First-principles data

* C3Bi2Se2 (C2/m): r2SCAN density 6.34 g/cm³, energy above competing phases 59 meV/atom, cohesive energy 4.78 eV/atom, states at Fermi level 0.13 per eV per atom
* Al2FeAc3O9 (P-3m1): r2SCAN+U density 8.71 g/cm³, energy above competing phases 9 meV/atom